mercury manganese technetium fluoride Hg2MnTcF12 in C2/m, monoclinic / r2SCAN+D3(BJ) / formation energy from the elements -2.2 eV/atom
calcium titanium iridium germanide CaTiIr2Ge in I-4m2, tetragonal, (100) slab, 8.1-Å-thick slab / HSE06 hybrid DFT (remark: doubtful: it includes the strain energy of another functional's geometry) / E_surf 1.5 J/m2
hafnium zirconium carbide HfZrC in P3m1, trigonal / OFR2 / density of states within about 0.4 eV of the Fermi energy 0.741 states/eV per atom
LiTiIrSi in F-43m, Ca substituting for Li, 1 in 16 / DFT-LDA (remark: doubtful: it includes the strain energy of another functional's geometry) / ΔE_sub 2.6 eV